First-principles data

formula & symmetry & case & method & remark & result \\
\hline
Pt$_{3}$NiS$_{8}$ & R$\bar{3}$m & +2.4% biaxial strain in (10$\bar{1}$0), no Poisson relaxation & r²SCAN+D3(BJ) & - & total energy per atom referenced to zero strain 7.767 meV/atom; mean in-plane stress (negative in compression) 2.706 GPa \\
CaZrSeO$_{6}$ & P312 & (11$\bar{2}$0) plane strained biaxially by -1.6% & GGA-PBEsol & - & total energy per atom referenced to zero strain 3.766 meV/atom; mean in-plane stress (negative in compression) -2.682 GPa \\
KSbF$_{6}$ & Fm$\bar{3}$m & uniaxial strain ∥ [001]: +1% & DFT-LDA & - & total energy per atom referenced to zero strain -0.012 meV/atom; stress along the uniaxial loading direction (positive for tension) 0.550 GPa \\
Ta$_{6}$FeP$_{2}$ & P$\bar{6}$2m & +1.12% shear, axes [1$\bar{1}$00] and [11$\bar{2}$0] & PET-OMat-S (machine-learned potential) & - & total energy per atom referenced to zero strain 0.543 meV/atom; shear stress 1.051 GPa \\
CdCr$_{2}$VO$_{6}$ & R3 & uniaxial strain ∥ [11$\bar{2}$0]: +2% & r²SCAN & doubtful: the cells may differ in a second way, such as a distortion that only some of them made, so their differences needn't come from the stated change & total energy per atom referenced to zero strain -8.197 meV/atom \\
Fe2PdPtTe8 & C2/m & +2% biaxial strain in the (001) plane & PET-OMat-S (machine-learned potential) & - & total energy per atom referenced to zero strain 3.436 meV/atom; mean in-plane stress (negative in compression) 1.078 GPa \\
Ag$_{7}$Ga$_{2}$ & P$\bar{3}$m1 & uniaxial strain ∥ [0001]: +2% & SevenNet-0 (machine-learned potential) & - & total energy per atom referenced to zero strain 1.202 meV/atom; stress along the uniaxial loading direction (positive for tension) 1.045 GPa \\
Hg$_{3}$S$_{2}$Se & P6$_{3}$mc & (0001) plane strained biaxially by +1% & GGA-PBEsol & - & total energy per atom referenced to zero strain 1.429 meV/atom; mean in-plane stress (negative in compression) 0.888 GPa \\
scheelite-type ScVO$_{4}$ & - & (001) plane strained biaxially by -1% & GGA-PBEsol & - & total energy per atom referenced to zero strain 2.380 meV/atom; mean in-plane stress (negative in compression) -3.589 GPa \\
CuMnO$_{2}$ & P$\bar{1}$ & +2% [100] uniaxial strain, lateral dimensions fixed & r²SCAN & doubtful: two programs disagree under PBEsol & total energy per atom referenced to zero strain 3.266 meV/atom \\
rhombohedral Bi2Se3 & R-3m & +0.5% uniaxial strain along [11-20] & GFN1-xTB (tight binding) & - & total energy per atom referenced to zero strain 0.104 meV/atom; stress along the uniaxial loading direction (positive for tension) 0.260 GPa \\
Li$_{2}$ZnTi$_{3}$O$_{8}$ & P2$_{1}$3 & (001) plane strained biaxially by -0.8% & GGA-PBEsol & - & total energy per atom referenced to zero strain 0.729 meV/atom; mean in-plane stress (negative in compression) -1.423 GPa \\
orthorhombic-I HfO$_{2}$ & - & +3% shear, axes [001] and [010] & PET-OMAD-S (machine-learned potential) & - & total energy per atom referenced to zero strain 4.084 meV/atom; shear stress 3.995 GPa \\
Ru$_{9}$Al & P$\bar{6}$m2 & (11$\bar{2}$0) plane strained biaxially by -0.5% & PET-OMat-S (machine-learned potential) & - & total energy per atom referenced to zero strain 1.237 meV/atom; mean in-plane stress (negative in compression) -2.891 GPa \\
Pd$_{6}$BiAs & R$\bar{3}$m & uniaxial strain ∥ [0001]: +1.5% & MACE-MPA-0 (machine-learned potential) & - & total energy per atom referenced to zero strain 1.606 meV/atom; stress along the uniaxial loading direction (positive for tension) 1.968 GPa \\
ε-TaN & P$\bar{6}$2m & uniaxial strain ∥ [1$\bar{1}$00]: +1% & GGA-PBEsol & - & total energy per atom referenced to zero strain 1.506 meV/atom; stress along the uniaxial loading direction (positive for tension) 4.413 GPa \\